Calculated properties

Compound	System	Theory	Remark	Result
gas-phase reaction Sb(NMe2)2 → Sb(NMe2) + NMe2	-	a collision-limit estimate on r2SCAN-D4//PBE0-D3(BJ)	not checked against measurements; a ground state's spin is unsure	upper limit of log10 k∞ (k∞ in s⁻¹) at 200 °C -0.9; upper limit of log10 k∞ (k∞ in s⁻¹) at 300 °C 2.6; upper limit of log10 k∞ (k∞ in s⁻¹) at 400 °C 5.1
gaseous Mg(SMe)2	name: bis(methanethiolato)magnesium	ωB97X-D3(BJ)	-	ZPVE 2.133 eV